Compound	System	Functional	Remark	⁶⁷Zn quadrupole coupling constant (C_Q) [MHz]	EFG asymmetry parameter η
amorphous InGaZnO4 of low density (5.24 g/cm³)	Zn atom (bonded to 3 O; to 4 O without the defect; 3.83 Å from the defect) at an O vacancy (charge 0; the missing O was bonded to 1 In and 2 Zn; nearest metals Zn at 1.6 Å, In at 1.8 Å, Zn at 2.1 Å, Zn at 3.8 Å and In at 4.0 Å)	DFT-r2SCAN	such values missed their lab check; a learned potential made the glass	54.6	0.27